## heavily Bi-doped Si3Ge (P-4m2) with 2.08% substitution on the Ge sublattice (2.5×10²⁰ cm⁻³), chemically ordered alloy, periodic neutral impurities, r2SCAN lattice of the undoped host
r2SCAN meta-GGA results
remark: not checked against measurements
change from spin-orbit coupling in the Fermi level's depth in the band (undoped host with as many electrons in rigid bands): 0.000 eV

## F-43m 3C-SiC with In impurities filling 6.25% of the Si sites (N_In = 3.0×10²¹ cm⁻³), periodically repeated neutral dopants, lattice constants fixed at the undoped r2SCAN values
r2SCAN meta-GGA results
remark: not checked against measurements
change from spin-orbit coupling in the Fermi level's depth in the band (undoped host with as many holes in rigid bands): 0.005 eV